HSE06 gives AgLi3SrBa3As4 in #8 (remark: doubtful: it includes the strain energy of another functional's geometry) a ΔE_mix vs. Imm2 Ba4Li3AgAs4 and Imm2 Sr4Li3AgAs4 of 4.790 meV/atom.

HSE06 predicts that Ba2Sr2Li3AgAs4 in Imm2 (remark: doubtful: it includes the strain energy of another functional's geometry) has a ΔE_mix vs. Imm2 Ba4Li3AgAs4 and Imm2 Sr4Li3AgAs4 of 7.919 meV/atom.